First-principles data

formula; symmetry; method; position of the reflectivity dip [nm]; reflectance at the dip minimum [%]
hafnium nickel arsenide (Hf2Ni9As); #123; r2SCAN meta-GGA; 500; 51